Computed values

Formula  Space group  Method  Largest linear electro-optic coefficient [pm/V]  max. electro-optic FOM (n³r) [pm/V]  Maximum electro-optic figure of merit n³r/ε (ε along the field) [pm/V]
BiMg3Sb  P3m1, #156  r²SCAN and r²SCAN+rVV10  0.22  10.0  0.38
Ba3Pb2B3O9Br  C2221, #20  r²SCAN  0.46  3.27  0.27